DFT results

crystal; system; method; remark; E_seg(9→3), site below a dimer row, negative = favourable [eV]; E_seg, 9th → 4th layer, under a dimer row (negative if favorable) [eV]
clean Si(001)-2x1 with its in-plane lattice constant changed by +3.0%; neutral Al atom on Si's site, 2.51 nm² simulation cell; RPBE//r2SCAN+rVV10; "r2SCAN+rVV10 missed its lab check; a bare dimer is flat rather than buckled in some state; a structure isn't fully relaxed; includes a rearrangement of the surface; on this stretched face a flat dimer may be lower; the reference has a trapped carrier, so it depends on that one's depth"; -0.82; -1.20